DFT results

r2SCAN+rVV10 predicts that the monolayer GeS/ZrC(100) interface (remark: the sheet didn't stay whole) has a work of separation without relaxation of 0.921 J/m^2, an interlayer distance of 2.792 Å, a work function Φ of the contact of 3.990 eV and an E_vac(with sheet) − E_vac(without sheet) of 0.512 eV. r2SCAN+rVV10 predicts that the monolayer WSi2N4/Pb(111) interface has a work of separation without relaxation of 0.315 J/m^2, an interlayer distance of 3.581 Å, a work function Φ of the contact of 3.800 eV and an E_vac(with sheet) − E_vac(without sheet) of -0.300 eV.